DFT results

a-Al2O3/a-SiO2 interface with a nearby oxygen vacancy (6.1 Å into the amorphous SiO2 from interface 1, total charge 0, reaction: among the atoms of Si-Si + HF, a step that breaks F-H and forms Si-H and Si-F) was studied in RPBE (remark: one path at one site in one model; may include a change elsewhere in the stack; the reactants have a lower arrangement; not checked against measurements), where its energy of the initial state relative to the neutral site alone and HF in the gas equals 0.39 eV.